DFT results

| Formula | Case | Functional | Remark | Result |
|---|---|---|---|---|
| Si DB (back bonds: 2 Si, 1 O) + H near the HfSiO$_4$/Si(001) interface | 0.7 Å into the Si from interface 1, the upper (001) face of Si against HfSiO4 | HISS | one site in one model; a lower structure may be missing; the same calculation in HSE06 missed its lab check | ΔE$_{rxn}$ for passivation (ref. molecular H$_2$, E$_F$ at Si midgap, neg. = exothermic) -1.36 eV |
| an O vacancy with added 2 H near the interface of amorphous SiO2 on β-Ga2O3(-201) | 1.0 Å into the β-Ga2O3 from interface 1 | HISS | one site in one model; the passivant doesn't stay bonded at the defect; its depth differs with its charge; not checked against measurements | passivation reaction energy (negative if exothermic) exchanging atoms with H2 molecules (Fermi level at mid-gap of β-Ga2O3) -2.70 eV |
| H-decorated V_Si near the Si$_3$N$_4$/Si(001) interface | 3.8 Å into the Si from interface 1 | r²SCAN | one site in one model; the defect moves or rebonds away from this site; includes a wider rearrangement of the stack; its rebonding leaves an atom further out short of a bond; the passivant doesn't stay bonded at the defect; not checked against measurements | ΔE$_{rxn}$ for passivation (ref. molecular H$_2$, E$_F$ at Si midgap, neg. = exothermic) -0.27 eV |
| O vacancy with added H near the SiO$_2$/Si(001) interface (model 3) | 0.3 Å into the Si from interface 1 | HSE06 | one site in one model; not checked against measurements | ΔE$_{rxn}$ for passivation (ref. molecular H$_2$, E$_F$ at Si midgap, neg. = exothermic) 0.32 eV |